Calculated properties

Crystal  Space group  Case  Method  Remark  Result
potassium actinium lanthanum sulfide (K2AcLaS4)  #10  -  r²SCAN  -  unit-cell edge length a 7.555 Å; b lattice parameter 4.361 Å; lattice constant c 7.759 Å
ScTiCu4GaAl  #123  Zn substitutional on Cu, 1 in 16  HSE  doubtful: it includes the strain energy of another functional's geometry  substitution energy E_sub 0.32 eV
Y-Rh-Pd compound Y4Rh3Pd  #123  neutral Rh vacancy (site 2 of 3), 32-atom cell  r2SCAN+SOC  -  density of states within about 0.4 eV of the Fermi energy 0.522 states/eV per atom
nickel tungsten oxide (NiWO4)  #14  (0 1 0) surface, 4.7 Å film  r²SCAN  -  surface energy σ 0.68 J m-2
V-Pt compound VPt3  #194  (0001) surface, 4.5 Å film  CHGNet 0.3.0 (machine-learned potential)  -  surface energy σ 0.96 J m-2
potassium sodium osmium chloride (KNaOsCl6)  #149  Zn substitutional on Na, 1 in 6  GGA-PBEsol  -  calculated gap between the highest occupied and lowest unoccupied levels 0.000 eV
BiSb5Se6Te3  #8  -  HSE06+D3(BJ)  -  conduction-band effective mass 0.12 m0
Mn2Ni3Si  P63/mmc  -  GGA-PBEsol  -  unit-cell edge length a 4.695 Å; lattice constant c 7.266 Å
TiSn3S2Se6  #156  neutral antisite Ti on the Sn sublattice (site 2 of 3), 36-atom cell  HSE06+D3(BJ)  -  calculated widest DOS gap near the Fermi level EF 0.384 eV; calculated gap between the highest occupied and lowest unoccupied levels 0.384 eV; cell spin magnetic moment 0.000 μ_B; maximum atom-resolved spin moment 0.004 μ_B
MgAuSb  -  (110) film, about 11 Å thick (on the ordered crystal's own axes)  HSE  -  density of states within about 0.2 eV of the Fermi energy 0.165 states/eV per atom
Mo4Ge3Si5  #99  neutral antisite Mo on the Ge sublattice (site 3 of 3), 48-atom cell, from the pure elements  HSE  doubtful: it includes the strain energy of another functional's geometry  E_f 3.08 eV
strontium magnesium fluoride (SrMg2F6)  #162  (11-20) surface, 10.5 Å film  GAM  -  electron affinity (EA) 2.19 eV